compound; space group; method; result
CuNbO3; P21/c; r2SCAN meta-GGA; "energy above hull (E_hull) 73 meV/atom; atomization energy per atom 5.87 eV per atom; ρ_calc 6.14 g/cm^3"
V6Mo5Al; No. 71; r2SCAN meta-GGA; "plasma frequency 4.11 eV; √⟨v_F²⟩ 3.65 ×10⁵ m/s; λ × ρ_0 11.5 ×10⁻¹⁶ Ω m²; minimum plasma frequency 3.84 eV; Drude plasma energy (maximum over directions) 4.26 eV; best-axis ρλ 10.3 ×10⁻¹⁶ Ω m²"
La2Rh3PdGe4; No. 115; r2SCAN meta-GGA; formation energy per atom -0.91 eV per atom
Zr2Nb4C3As3; No. 15; r2SCAN meta-GGA; "mean atoms-in-molecules (AIM) basin volume for Zr 12.3 Å^3; mean atoms-in-molecules (AIM) basin volume for Nb 12.9 Å^3; mean atoms-in-molecules (AIM) basin volume for C 13.0 Å^3; mean atoms-in-molecules (AIM) basin volume for As 21.5 Å^3"
Rb2Cu2ZrTe4; No. 21; r2SCAN+rVV10 shifted to the HSE06 gap; "refractive index extrapolated to infinite wavelength 2.61; high-frequency relative permittivity 6.79; refractive index at 589 nm 3.02; birefringence in the long-wavelength limit 0.130; birefringence Δn at 589 nm 0.243; direct absorption edge (α = 1 μm⁻¹) 2.29 eV"
HfMn2B2; No. 139; r2SCAN meta-GGA; "shear elastic modulus 139 GPa; E 333 GPa; Poisson ratio (ν) 0.20; ρ_calc 9.44 g/cm^3; bulk modulus −V(∂P/∂V) 180 GPa; universal anisotropy index (5G_V/G_R + K_V/K_R − 6) 0.24"
Sc2CoPd; No. 123; r2SCAN meta-GGA; "Bader partial charge averaged over Sc sites 1.51 e; Bader partial charge averaged over Co sites -1.47 e; Bader partial charge averaged over Pd sites -1.54 e"
AmClF2; No. 63; HSE06 hybrid DFT; calculated smallest valence-to-conduction band separation at the same k-point 3.22 eV
Ta4BC2; No. 63; r2SCAN meta-GGA; electronic density of states at the Fermi level N(E_F) 0.33 per eV per atom
TiCrIr2B2; P-62m; r2SCAN meta-GGA; "B 2p PDOS per atom integrated over occupied states 2.7; occupied B 2p band centre relative to E_F -5.21 eV"
CaNi3Ga2; P6/mmm; r2SCAN meta-GGA; "L* value 80; a* 2; b* 19; C* 20"
Nb4C3P; No. 194; r2SCAN meta-GGA; calculated bandgap 0.00 eV
SmAuPb; No. 194; r2SCAN meta-GGA; "ε_1 at 633 nm -1.1; absorptive part ε_2 of the complex permittivity for 633 nm light 19"
SnI2O6F2; P21; r2SCAN+rVV10; "in-plane electron mass 0.81 mₑ; electron density-of-states effective mass 1.7 mₑ; CB effective density of states at 300 K 5.5e+19 cm⁻³; splitting between the lowest and second-lowest conduction bands 0.00 eV; effective mass (holes) 6.7 mₑ; in-plane m_h* 5.5 mₑ"
SrPt5; P6/mmm; r2SCAN meta-GGA; B_0 176 GPa
LaZrZn4; No. 191; r2SCAN meta-GGA; "principal EFG component V_zz at the La site -14.4 ×10²¹ V/m²; La-site field-gradient asymmetry parameter 0.00; magnitude of e²qQ/h at the La site 71.7 MHz; highest NQR transition frequency for La 15.4 MHz; principal EFG component V_zz at the Zr site -1.79 ×10²¹ V/m²; Zr-site field-gradient asymmetry parameter 0.00"